Computed values

Calculations on Sc_Al at the Al₃Sc(111)//Ru(0001) CSL interface (one antisite atom per 0.87 nm², matched at 3:13 surface cells, rotated by 16.1°, Ru strained by 2.7% and 2.7%) with PBEsol (remark: not checked against measurements; an idealized interface, with no sites tried inside the Ru) yield an E_seg at the most stable segregation site, relative to a substitutional site in bulk Al₃Sc (negative if bound) of -0.52 eV.
With HSE06-D3(BJ)//r2SCAN+rVV10, we obtain for the reaction O-H* + Ru(EtCp)(dmpd) → O-Ru(EtCp)* + Hdmpd (Ru(EtCp)(dmpd) = (2,4-dimethylpentadienyl)(ethylcyclopentadienyl)ruthenium) at a full inhibitor layer of acetic acid (bound by AcOH + OH* → C2H3O2* + H2O; 0.7 per nm²) on methylated amorphous SiO2 (a model of SiOCH), with 2.8 Si-CH3 and 1.4 OH per nm² (1.45 nm² cell) (remark: not checked against measurements; one patch of a glass that a learned potential made; the slab may have a lower form) a ΔE_rxn (separated reactants → adsorbed products) of 0.34 eV and a reaction energy between isolated reactants and isolated products of 1.63 eV.
Calculations on Pd on Hf's site in HfO2 (P42/nmc) with r2SCAN (remark: this charge state isn't settled) yield a d_NN(Pd–O) at q = -2 of 1.97 Å, a Pd dopant offset from the lattice site at q = -2 of 0.99 Å, a d_NN(Pd–O) at q = -3 of 2.08 Å, a Pd dopant offset from the lattice site at q = -3 of 0.96 Å, a d_NN(Pd–O) at q = -4 of 2.11 Å and a Pd dopant offset from the lattice site at q = -4 of 0.97 Å.
Calculations on Ti-site-substituted SrTiO₃ in the perovskite structure (1 Hf per 4 f.u.) ((001) film clamped to the lattice of SrMoO3, space group P1) with r2SCAN+rVV10 (remark: not checked against measurements; for one orientation of the dopants) yield a fractional contribution of oxygen to the valence band edge of 0.97, a fractional contribution of titanium to the conduction band edge of 0.90 and a fractional contribution of oxygen to the conduction band edge of 0.08.
With r2SCAN+rVV10, we obtain for a single Mo adatom on the Mo_0.75Co_0.25 surface alloy on Mo(110) (alloyed in the top layer only) (remark: this method missed its lab check on metal adatoms; the added element's arrangement is assumed) an adsorption energy relative to the free atom (negative = bound) of -4.859 eV.
With r2SCAN+rVV10 with spin–orbit coupling, we obtain for OH_Se in free-standing monolayer 1T-PtSe₂ (remark: such values missed their lab check) a (+/0) donor level above the valence band of 0.56 eV, a (+/0) donor level below the conduction band of 0.83 eV, an absolute (+1/0) transition level (vacuum level = 0) of -5.19 eV, a (0/-) acceptor level above the valence band of 1.23 eV, a (0/-) acceptor level below the conduction band of 0.17 eV and an absolute (0/-1) transition level (vacuum level = 0) of -4.52 eV.
With detailed balance with unit sticking on r2SCAN+rVV10//rev-vdW-DF2, we obtain for adsorbed MoOCl₂ on silicon-terminated MoSi₂(101̄1) (hexagonal polymorph) (remark: the same calculation in rev-vdW-DF2 missed its lab check on binding energies) a log10 of the thermal desorption rate constant k_des in s⁻¹ at 200 °C of -26.7, a log10 of the thermal desorption rate constant k_des in s⁻¹ at 300 °C of -18.7 and a log10 of the thermal desorption rate constant k_des in s⁻¹ at 400 °C of -13.2.
With HSE06-D3(BJ)//r2SCAN+rVV10, we obtain for the etch step (*Si)2SiF2 + HF(g) → (*Si)SiF3 + *SiH (HF breaking the Si-Si back bond; once the site has reacted with 1 F2) on F-terminated Si₀.₅Ge₀.₅(100)-(2×1) with one F per dimer atom (at the Si that starts bonded to F at 1.59, F at 1.59, Si at 2.33 and Si at 2.34 Å, whose 2.34 Å bond breaks, 1.22 nm² cell) (remark: r2SCAN+rVV10 missed its lab check on barriers; one random arrangement of the alloy) a ΔE‡ relative to the adsorbed reactants of 1.62 eV, a TS energy relative to isolated reactants of 1.22 eV and a reverse activation energy of 2.27 eV.
With r2SCAN, we obtain for interfacial Cl at coincident Rh(111)/TiN(001) (one solute atom per 1.00 nm², matched at 16:11 surface cells, rotated by 4.3°, TiN strained by 2.4% and -0.8%) (remark: not checked against measurements; an idealized interface, with no sites tried inside the TiN; the host has moments that may be an artifact) a free-surface segregation energy in rhodium, solute on the Rh fracture surface, referenced to a bulk substitutional site (negative if bound) of -5.00 eV.
With vdW-DF2, we obtain for AlCl₃ on the bare Ta-terminated θ-TaN(0001) surface (coverage 1.12 per nm², intact) (remark: the same calculation in r2SCAN+rVV10 missed its lab check; counts from the monomer, though the vapour can be largely dimers; the surface is metastable, as it has a lower form; at best metastable, as a reacted form is lower in r2SCAN+rVV10) an adsorption energy, negative when adsorption is favourable of -1.84 eV.
With r2SCAN, we obtain for substitutional Au on the Al sublattice paired with a single Al vacancy in cubic AuAl₂ (Fm3̄m, No. 225) (remark: not checked against measurements) a migration volume of 4.6 Å³, an attempt frequency from Vineyard theory of 3.6 THz and a magnitude of the imaginary frequency at the saddle point of 1.7 THz.
With HSE06, we obtain for W on Al's site in alpha-Al2O3 (R-3c) (in its lowest form at each charge) (remark: the supercell may bias an open shell's anisotropy; not checked against measurements) a CTL (+1/0) referenced to the valence band edge, cell volume changed hydrostatically by -1.5% of 4.321 eV, a CTL (+1/0) referenced to the valence band edge, cell volume changed hydrostatically by +1.5% of 4.278 eV, a CTL (+1/0) referenced to the valence band edge, -2% in-plane biaxial strain on (001) of 4.326 eV, a CTL (+1/0) referenced to the valence band edge, +2% in-plane biaxial strain on (001) of 4.056 eV, a defect level E(+1/0) − E_v in the most stable orientation, uniaxially stressed along [100] to -1% strain of 4.310 eV and a defect level E(+1/0) − E_v in the most stable orientation, uniaxially stressed along [100] to +1% strain of 4.271 eV.
Calculations on the gas-phase reaction Zr(NMe2)3(OH) → Zr(NMe2)2(OH) + NMe2 with a collision-limit estimate on ωB97M-V//PBE0-D3(BJ) (remark: not checked against measurements) yield an upper limit of log10 k∞ (k∞ in s⁻¹) at 200 °C of -21.5, an upper limit of log10 k∞ (k∞ in s⁻¹) at 300 °C of -14.4 and an upper limit of log10 k∞ (k∞ in s⁻¹) at 400 °C of -9.5.
Calculations on the gas-phase reaction Al(C2H5)Cl2 → AlHCl2 + C2H4 with r2SCAN+rVV10//PBE0-D3(BJ) (remark: the same calculation in ωB97M-V missed its lab check on main-group barriers; the saddle lies below the separated products) yield an enthalpy of activation at 298 K for a single step of 136.3 kJ mol⁻¹.
Calculations on a β-Ga₂O₃(010) slab in vacuum (5 cation layers, bulk space group C2/m) (indexed on a 12.2 × 3.0 × 5.8 Å cell, bare) with one-shot HSE06 on r2SCAN+rVV10 orbitals and geometries (remark: not checked against measurements; it may have no barrier to the lower form; only metastable; the k-mesh can miss a band edge) yield a depth of the bulk conduction band minimum below the higher of the two surface vacuum levels of 5.18 eV and a bulk-based EA of the surface with the lower E_vac of 4.41 eV.
With ωB97M-V/C-PCM//B3LYP-D4, we obtain for the cleavage of the Ti–O bond by H₂O₂ (O–O bond retained) in water for the Ti(OH)₂F-OTi(OH)₃ cluster model of TiO₂ (3 further explicit waters, etchant at 1 mol/L, a path on which the metal first binds the new group) (remark: this method missed its lab check; the change with temperature is unreliable; the metal has fewer neighbors than in many solids, so may react far more easily than its film; the metal may hold too few waters; ωB97M-V's barriers on metals are below measured ones; forms with a further bridge, which can be much lower, were left out) a log10 of the pseudo-first-order Eyring rate constant per bond in s⁻¹ at 80 °C and 1 mol/L etchant of 4.6.
With HSE06 on r2SCAN geometries, we obtain for cleavage through a sheet of interstitial H in the (111) plane of Ge (Fd-3m) (7.16 H per nm² or 1 per primitive cell of the plane, neutral cell, cut between atomic planes 2.46 Å apart) (remark: not checked against measurements; the guests' form in the crystal is probably only metastable) a change in relaxed work of separation per H atom (bulk-to-surface segregation energy, negative if embrittling) of -2.15 eV, a relaxed (W_sep − W_sep,pure)/W_sep,pure of -99.0 % and an ideal work of separation to form two relaxed surfaces of 0.026 J/m2.
Calculations on the surface reaction SiCl₂N(C(CH₃)(NCH(CH₃)₂))(CH(CH₃)₂)(ads) → SiClN(C(CH₃)(NCH(CH₃)₂))(CH(CH₃)₂)(ads) + Cl(ads) on CoSi₂(111) (Si termination) with rev-vdW-DF2 yield a breaking Si-Cl bond distance at the TS of 2.68 Å, a magnitude of the imaginary vibrational wavenumber at the saddle point, slab kept rigid of 109 cm-1, a net adsorbate charge at the transition state from Bader analysis of -0.60 e and a ZPE correction to the forward barrier of -0.04 eV.
With r2SCAN, we obtain for an O vacancy close to the SiO₂/GaN interface for the two polar orientations of GaN (0.7 Å into the amorphous SiO2 from interface 1, the Ga face, (0001), of GaN against SiO2, total charge +2, reaction: H in the O vacancy + H on a nearby anion → the vacancy + H2) (remark: one path at one site in one model; the reactants have a lower arrangement; only H's modes are counted; not checked against measurements) a zero-point energy contribution to the forward reaction barrier for hydrogen (¹H) of -0.153 eV, a ZPE correction to E_a,fwd with D in place of H of -0.108 eV, a zero-point energy correction to the reverse barrier for hydrogen of 0.028 eV, a change in reverse barrier height due to zero-point energy, D case of 0.020 eV, a zero-point vibrational energy (ZPVE) correction to the energy of reaction, with H of -0.181 eV and a ZPE correction to the reaction energy (D) of -0.128 eV.
With r2SCAN with spin–orbit coupling + Boltzmann transport with a constant mean free path, we obtain for tetragonal Y₂Cu₂In (P4/mbm, No. 127) (r2SCAN structure) (remark: the same calculation in r2SCAN missed its lab check) an apparent carrier density 1/(e·abs(⟨R_H⟩)) at 295 K of 5.47 ×10²² cm⁻³ and a Hall mobility μ_H at 295 K per nanometer of mean free path of 0.843 cm² V⁻¹ s⁻¹.
With ωB97X-D3(BJ), we obtain for the reactant complex of the gas-phase ligand exchange SiH3N(CH3)2 + AlH(CH3)2 → SiH4 + Al(N(CH3)2)(CH3)2 (singlet) an entropy change from the isolated reactants at 298 K and 1 bar of -197.0 J/(mol K) and an overall charge on the first reactant's atoms by Hirshfeld (stockholder) partitioning of 0.28 e.
With r2SCAN, we obtain for an O atom (bonded to 1 In and 2 Ga; 3.09 Å from the defect) at an O vacancy holding one H (charge -1; as H on metal; the missing O was bonded to 2 In and 1 Ga; nearest metals Ga at 1.9 Å, In at 2.0 Å, In at 2.2 Å, Zn at 3.3 Å and Zn at 3.4 Å) in amorphous InGaZnO4 of low density (4.75 g/cm³) (remark: such values missed their lab check; a learned potential made the glass; the structure isn't a minimum in HSE06; metals trap two of the electrons, and in HSE06 such forms are almost never as stable as charge +1) a ¹⁷O quadrupole coupling C_Q (eQV_zz/h) of 5.10 MHz and an EFG asymmetry parameter η of 0.50.
Calculations on MoOF4 adsorbed on beta-Si₃N₄ (0001) with 6.0 OH and 6.0 NH groups per nm² (1.50 nm² cell) with r2SCAN+rVV10 (remark: includes a surface proton's move; the slab has a lower form) yield a Δμ per cell on adsorption (positive for positive end outward) of -0.20 e Å, a zero-point energy correction to the adsorption energy of 0.02 eV and an entropy change upon adsorption within the harmonic approximation, T = 250 °C, p = 1 bar of -175 J/(mol K).
Calculations on CF₂ on Rh(211) with rev-vdW-DF2 yield a q_Bader(ads) of -0.28 e, a Δφ on adsorption at 1.07 nm² per adsorbate of 0.30 eV and a largest harmonic frequency of the adsorbed species of 1034 cm-1.
With r2SCAN-D4//ωB97X-D3(BJ), we obtain for the gas-phase dissociation AlH(OEt) → Al(OEt) + H (remark: not checked against measurements) a 0 K bond dissociation energy of 1.67 eV.
Calculations on one Nb atom on free-standing graphene with a four-atom hole (one C and its three neighbours) (where it lands, in a periodic sheet of 68 atoms) with r2SCAN+rVV10 yield a work function of the atom-bearing side of 4.79 eV.
Calculations on the hydrolysis of the Si–O bond of Si(OSiH₃)₂(CH₃)-OSiH₃ (a low-k organosilicate cluster model) in aqueous solution (3 further explicit waters, in pure water, associative path) with B3LYP-D4/C-PCM (remark: this method missed its lab check) yield a ΔG at 25 °C from the lower to the upper of the two points defining the ωB97M-V barrier of 125.3 kJ mol⁻¹.
With harmonic transition-state theory on optB88-vdW//rev-vdW-DF2, we obtain for *Ir(CH₂CHCH₂) → *Ir + *CH₂CHCH₂ on Ir(111) (remark: the same calculation in rev-vdW-DF2 missed its lab check on barriers) a decadic logarithm of the forward rate coefficient in s⁻¹ at 200 °C of 0.7, a decadic logarithm of the forward rate coefficient in s⁻¹ at 300 °C of 2.6, a decadic logarithm of the forward rate coefficient in s⁻¹ at 400 °C of 4.0 and a log10 of the reverse rate coefficient in s⁻¹ per surface site at 300 °C, for unit coverages of the reacting species of 8.1.
With harmonic transition-state theory on RPBE//rev-vdW-DF2, we obtain for the reaction RuOF4* + Si(CH3)3* → RuOF3* + SiF(CH3)3* on Ru(0001) (remark: no saddle, as the path falls straight to the products; further bonds break past the saddle) a log10 of the forward rate constant in site⁻¹ s⁻¹ at 200 °C and unit coverages of 8.2, a log10 of the forward rate constant in site⁻¹ s⁻¹ at 300 °C and unit coverages of 9.1, a log10 of the forward rate constant in site⁻¹ s⁻¹ at 400 °C and unit coverages of 9.7 and a log10 of the reverse rate coefficient in s⁻¹ per surface site at 300 °C, for unit coverages of the reacting species of -5.9.
Calculations on AlH₂(acac)(ads) → AlH₂(ads) + acac(ads) on Cu(111) (acac: acetylacetonate) with r2SCAN+rVV10//rev-vdW-DF2 (remark: the same calculation in rev-vdW-DF2 missed its lab check; only an estimate, as no saddle converged; further bonds break past the saddle) yield an E_a from the adsorbed reactant of 1.93 eV and a TS energy vs. gas-phase reactant of 0.03 eV.
Calculations on an N dangling bond (backed by two Si) near the interface of Si4O5N2 on Si(001) (3.7 Å into the amorphous Si4O5N2 from interface 2, total charge 0, reaction: N-H + H′2 → N-H′ + HH′) with r2SCAN+rVV10 (remark: one path at one site in one model; not checked against measurements) yield a forward barrier height of 3.25 eV, a reverse activation energy of 3.12 eV and a ΔE = E_final − E_initial of 0.13 eV.
With r2SCAN+rVV10, we obtain for a pseudomorphic V overlayer on Hf(0001) (remark: this method missed its lab check on wetting; the slab's magnetism may be an artefact) a formation energy per atom of monolayer 1 relative to the unstrained bulk metal (negative = wetting) of 0.44 eV, an energy cost per atom of growing monolayer 2 from strain-free bulk metal of 0.35 eV, an energy cost per atom of growing monolayer 3 from strain-free bulk metal of 0.42 eV, an energy per unit area to cover the bare substrate with one monolayer taken from the bulk metal of 0.80 J/m2, a binding energy per atom of the first monolayer relative to free atoms (positive = bound) of 4.47 eV and an energy cost per atom of placing the first monolayer in the second layer, with the substrate's top layer above it of 0.06 eV.